## Cu1 Ga2 In2 O8 Zn1 (Pm), uniaxial strain ε = -1% along [010]
HSE06 results
theoretical band gap: 1.91 eV